Cs4AuHCl2 (P2/m), +1.5% uniaxial strain along [010], other dimensions held by DFT (PBEsol) => elastic strain energy 0.519 meV atom⁻¹, applied uniaxial stress (σ > 0 for tension) 0.272 GPa